Computed values

DFT (LDA) predicts that an In$_5$Sr(10-10) slab (P6/mmm, No. 191) (d$_{slab}$ = 13.4 Å) has a workfunction of 4.01 eV. DFT-r2SCAN gives CuPd$_5$As (P4/mmm, No. 123) a unit cell dimension a of 3.952 Å and a unit-cell edge length c of 6.810 Å. DFT-HSE06 predicts that an As-for-S substitution ($\mathrm{As_{S}}$) (site 1 of 2) in SrGa$_2$S$_4$ (strontium thiogallate) (Cccm, No. 66) (1 of 32 replaced) has a calculated largest E$_g$ near the Fermi energy of 1.868 eV, a calculated occupied-unoccupied gap of 1.451 eV, a total magnetization of the cell of 1 Bohr magnetons and a maximum spin magnetic moment on a single atom of 0.420 Bohr magnetons. Experimentally, undoped SrGa2S4 (orthorhombic, Fddd) has a band gap of 4.4 eV. DFT-PBEsol predicts that a GaZnTiHf(100) slab (I-4m2, No. 119) (d$_{slab}$ = 6.2 Å) has a N(E) within ~0.2 eV of E$_F$ of 1.216 states/eV per atom. DFT-r2SCAN predicts that Cu$_2$K$_4$RaRb$_5$Sb$_4$ (Cm, No. 8) (close dopant pair) (remark: doubtful: the moment doesn't fit the electron count, so bands are partly filled on this k-mesh) has a total magnetization of the cell of 1.494 Bohr magnetons and a maximum spin magnetic moment on a single atom of 0.064 Bohr magnetons. WC gives a neutral Sc interstitial in Sc6Sb2P (P-62m) (27-atom cell, from the pure elements) (remark: doubtful: it includes the strain energy of another functional's geometry) an E$_f$ of 2.84 eV. DFT-r2SCAN predicts that a Zn-for-Fe substitution ($\mathrm{Zn_{Fe}}$) in Ni$_4$Pt$_2$FeMn (C2/m, No. 12) (1 of 4 replaced) has a N(E) within ~0.4 eV of E$_F$ of 0.820 states/eV per atom, a spin polarisation of the electronic states near the Fermi level of -54.72 %, a total magnetization of the cell of 38.63 Bohr magnetons and a maximum spin magnetic moment on a single atom of 3.719 Bohr magnetons. DFT-PBEsol predicts that ordered Li$_3$As$_{0.5}$Sb$_{0.5}$ (P-6m2, No. 187) has a hole eff. mass (directional harmonic avg.) of 0.407 m_e, a G$_{Hill}$ of 26.64 GPa, a VRH Young's modulus of 62.86 GPa, a single-crystal elastic constant C11 of 80.56 GPa and a single-crystal elastic constant C12 of 19.64 GPa. DFT-HSE06 gives a Br-for-I substitution ($\mathrm{Br_{I}}$) in Rb$_2$N$_3$I (P4/mbm, No. 127) (1 of 8 replaced) a unit cell dimension a of 6.321 Å, a unit-cell edge length c of 8.147 Å, an average distance from the dopant site to its 18 nearest neighbors of 4.054 Å and a ΔV$_{atom}$/V$_{atom}$ of -0.985 %. rVV10 gives a two-dimensional (2D) nanosheet of ordered AgBr$_{0.5}$Cl$_{1.5}$ (Pm, No. 6) (3 layers thick) a cleaving energy of 0.36 J m-2. DFT-r2SCAN gives the neutral Sc self-interstitial ($\mathrm{Sc_{i}}$) in Sc$_6$Mg$_2$N (Fm-3m, No. 225) (relative to the pure elements, supercell of 36 atoms) an E$_f$ of 3.48 eV. DFT-r2SCAN predicts that an Al$_2$CuNi$_2$(11-20) slab (P3m1, No. 156) (d$_{slab}$ = 7.9 Å) has a N(E) within ~0.2 eV of E$_F$ of 0.522 states/eV per atom. DFT (LDA) predicts that CuPS (Pnma, No. 62) has a N(E) within ~0.4 eV of E$_F$ of 0.111 states/eV per atom. AM05 predicts that an As-for-P substitution ($\mathrm{As_{P}}$) (next to 2 Al, 1 Ga and 1 P) in ordered Ga$_{0.5}$Al$_{0.5}$P (C2/m, No. 12) (1 of 16 replaced) (remark: doubtful: it includes the strain energy of another functional's geometry) has an energy of substitution of 0.27 eV. HSE12 gives the (11-20) surface of In5N4P (R3m) (3.6 Å film) a valence band maximum below the vacuum level of 6.13 eV. DFT-HSE06 predicts that Ga substituting for In (site 3 of 4) in In4Sn3O12 (P1) (1 in 8) has an energy of substitution of -0.35 eV.